reaction IrH(PF3)4(g) + SiHCl3(g) + 1/2 H2(g) → IrSi(s) + 4 PF3(g) + 3 HCl(g) by optB88-vdW//rev-vdW-DF2 (remark: this method missed its lab check, putting depositions too far uphill) → ΔEel for the reaction 3.08 eV, ΔG at 200 °C with each gas at 1 bar -0.48 eV, ΔG at 300 °C with each gas at 1 bar -1.16 eV, ΔG at 400 °C with each gas at 1 bar -1.83 eV
pristine (100) surface of TiN, WCl5 adsorbed, surface cell area 1.16 nm² by r2SCAN+rVV10 → shortest distance from the molecule's W to the surface's N 2.14 Å, shortest distance from the molecule's Cl to the surface's Ti 2.42 Å, max. Δd/d0 of the molecule's W-Cl bonds on adsorption 9 %, adsorbate net charge from Bader analysis -1.29 e
TaC (Fm-3m), Cl hopping between interstitial positions, at the rate-limiting saddle point for three-dimensional migration, Cl adjacent to 4 C and 3 Ta, while at equilibrium Cl replaces one C and pushes it off its site by r2SCAN (remark: rough, from a coarse k-mesh) → Ω_rel 22.1 Å^3
gas-phase dissociative ionization e⁻ + CH3CO → CH2=C=O⁺ + H + 2 e⁻, parent molecule: acetyl radical by PBE0-D3(BJ)//ωB97X-D3(BJ) (remark: not checked against measurements) → reaction threshold energy from thermochemistry at 0 K 11.31 eV
SiI3(a) → SiI2(a) + I(a) on the Si-terminated (10-12) face of TaSi2 by RPBE//rev-vdW-DF2 → activation barrier relative to the adsorbed reactant 0.10 eV
low-density amorphous InGaZnO4 (5.53 g/cm³), O atom (bonded to 1 In and 2 Ga; 3.32 Å from the defect) at interstitial H (charge +1; as a hydroxyl; nearest metals Ga at 2.3 Å, In at 2.8 Å, In at 2.9 Å, In at 3.2 Å and In at 3.3 Å) by r2SCAN (remark: not checked against measurements; a learned potential made the glass; without the cell's charged background, about 0.2 eV higher per unit of positive charge; with the core hole its sign may differ) → O 1s binding energy shift in the initial-state approximation, relative to the O mean in the pristine film -0.11 eV, O 1s binding energy shift in the initial-state approximation, relative to the same atom without the defect -0.11 eV
BN (F-43m), Zr on B's site, charge +1, no free-carrier scattering, 1e20 defects/cm³ by PBEsol (partly with r2SCAN force constants) + T-matrix and Boltzmann transport (remark: the same calculation in r2SCAN missed its lab check on dopants that give free carriers; the defect's scattering is probably a little low; from a small supercell, whose images affect the defect strongly) → average phonon-defect scattering rate at 3 THz due to force-constant changes only 1.9 ns⁻¹, average phonon-defect scattering rate at 4 THz due to force-constant changes only 7.2 ns⁻¹, average phonon-defect scattering rate at 6 THz due to force-constant changes only 78 ns⁻¹, average phonon-defect scattering rate at 8 THz due to force-constant changes only 510 ns⁻¹, average phonon-defect scattering rate at 12 THz due to force-constant changes only 190 ns⁻¹, average phonon-defect scattering rate at 16 THz due to force-constant changes only 130 ns⁻¹
SiH4* dissociation to SiH3* + H* over Si-precovered, Si-terminated tetragonal MoSi2(112) (16.9 adatoms/nm²), supercell area of 1.24 nm² by harmonic transition-state theory on rev-vdW-DF2 (remark: this method missed its lab check on clean surfaces' barriers; the surface itself rearranges; the layer rearranges into a lower form than its reference; the layer has a lower arrangement that the search missed; counts from the reactant's rearranged layer) → log10(k1/s⁻¹), forward step, T = 200 °C 8.0, log10(k1/s⁻¹), forward step, T = 300 °C 8.6, log10(k1/s⁻¹), forward step, T = 400 °C 9.0, log10 of the reverse rate coefficient in s⁻¹ per surface site at 300 °C, for unit coverages of the reacting species -1.7